First-principles data

When a Ga_Mo center in 3R-molybdenum disulphide [R3m, No. 160] is calculated with DD-RSH-CAM (remark: a charge may not be stable; this method missed its lab check), the (3-/2-) defect level below the bottom of the conduction band is 0.11 eV.